{"formula": "TiMoS3", "sg": "P21/m, No. 11", "xc": "r2SCAN", "density ρ [g/cm^3]": 4.70, "E_hull (compound itself excluded from the hull) [meV per atom]": 30, "crystal binding energy relative to isolated atoms [eV/atom]": 5.07, "DOS(E_F) [per eV per atom]": 0.35}
{"formula": "FeB2", "sg": "Pmmn", "xc": "r2SCAN", "density ρ [g/cm^3]": 5.65, "E_hull (compound itself excluded from the hull) [meV per atom]": 65, "crystal binding energy relative to isolated atoms [eV/atom]": 5.79, "DOS(E_F) [per eV per atom]": 0.18}
{"formula": "rock-salt YAs", "sg": "Fm-3m", "xc": "r2SCAN", "density ρ [g/cm^3]": 5.51, "E_hull (compound itself excluded from the hull) [meV per atom]": -292, "crystal binding energy relative to isolated atoms [eV/atom]": 5.31, "DOS(E_F) [per eV per atom]": 0.08, "experimental value": "density 5.59 g/cm³ (298 K), cohesive energy 5.405 eV per atom (heats of formation)"}
{"formula": "Hf2B3", "sg": "R-3m, No. 166", "xc": "r²SCAN+rVV10", "density ρ [g/cm^3]": 11.63, "E_hull (compound itself excluded from the hull) [meV per atom]": 9, "crystal binding energy relative to isolated atoms [eV/atom]": 7.43, "DOS(E_F) [per eV per atom]": 0.15}